* beta-molybdenum disilicide (P6222), +2.4% strain applied along the [1-100] axis: GGA-PBEsol mean transverse strain -0.442 %